First-principles data

We ran DFT-LDA on GeSiO4 (space group Cmmm) and found that its volume is 8.3 Å³/atom.

When MoFeGaC (space group P-3m1) is calculated with HISS (remark: doubtful), the volume is 12.1 Å³/atom.

When LiOsCl6 (space group R-3m) (under 1 GPa) is calculated with GGA-PBEsol, the volume is 26.5 Å³/atom.

We ran PET-MAD-S 1.6 (machine-learned potential) on BeZnGe2As4 (space group I-42m) and found that its volume is 21.2 Å³/atom.

When ordered Pb2CdTe0.5S0.5Se2 (space group C2) ((100) biaxial strain, ε = +0.8%) is calculated with HSE06 hybrid DFT, the volume is 28.0 Å³/atom.

When Ca3V2O7 (space group I4/mmm) is calculated with r2SCAN meta-GGA, the volume is 11.3 Å³/atom.

We ran r2SCAN meta-GGA on In2Al5As6P (space group R3m) and found that its volume is 24.0 Å³/atom.

We ran GGA-PBEsol on Fe2Pd3Pt2Ni (space group Amm2) and found that its volume is 13.5 Å³/atom.

When MoCd6 (space group Fm-3m) is calculated with vdW-DF-cx, the volume is 21.0 Å³/atom.

We ran HSE06 hybrid DFT on V2WNb2 (space group R-3m) and found that its volume is 15.5 Å³/atom.

When Hf3Fe4Al (space group R-3m) is calculated with PET-OMat-S (machine-learned potential), the volume is 14.5 Å³/atom.

We ran PET-OMat-S (machine-learned potential) on Zn2HgS3 (space group P1) and found that its volume is 20.3 Å³/atom.